First-principles data

a normal Si-Si bond close to the Si(001)/SiO₂ interface in model 2 (1.9 Å into the Si from interface 1, at a site bonded to 2 O + 2 Si) was studied in HSE06 (remark: one site in one model; one charge is only metastable; this method missed its lab check), where its transition level above valence band of amorphous SiO2 (+2/0) equals 3.01 eV, its transition level below conduction band of amorphous SiO2 (+2/0) equals 4.46 eV, its transition level above valence band of Si (+1/0) equals -1.34 eV, its transition level below conduction band of Si (+1/0) equals 2.46 eV, its transition level above valence band of amorphous SiO2 (+1/0) equals 2.42 eV and its transition level below conduction band of amorphous SiO2 (+1/0) equals 5.05 eV. a Si vacancy (V_Si) near the interface of SiO₂ with the polar basal faces of 4H-SiC (interface 2: SiO₂ on C-face 4H-SiC(000-1), depth in SiC: 6.4 Å, nearest neighbors of site: 4 C) was studied in HSE06 (remark: one site in one model; this method missed its lab check), where its transition level above valence band of amorphous SiO2 (-2/-3) equals 5.16 eV and its transition level below conduction band of amorphous SiO2 (-2/-3) equals 2.32 eV. Within HSE06, an N vacancy close to the interface between SiO₂ and the underlying Si₃N₄ (at a depth of 6.2 Å in amorphous Si₃N₄ from interface 2, 3-fold coordinated by Si) (remark: one site in one model; this method missed its lab check) is found to have a transition level above valence band of amorphous SiO2 (-1/-3) of 5.59 eV and a transition level below conduction band of amorphous SiO2 (-1/-3) of 1.88 eV. Within HSE06, an O vacancy near the interface of monoclinic HfO₂(001) on amorphous SiO₂ (2.5 Å into monoclinic HfO₂ from interface 1, site bonded to 4 Hf) (remark: one site in one model; a metastable level; this method missed its lab check) is found to have a transition level above valence band of amorphous SiO2 (+1/0) of 4.01 eV and a transition level below conduction band of amorphous SiO2 (+1/0) of 3.46 eV. interstitial-type H defect near the boundary of non-crystalline SiO₂ on non-crystalline InGaZnO₄ (depth of 1.0 Å in amorphous InGaZnO₄ from interface 1, 1 O neighbor(s) in charge state +1, 2 Ga neighbor(s) in charge state -1) was studied in HSE06 (remark: one site in one model; one charge is only metastable; this method missed its lab check), where its transition level above valence band of amorphous SiO2 (+1/-1) equals 4.15 eV and its transition level below conduction band of amorphous SiO2 (+1/-1) equals 3.32 eV.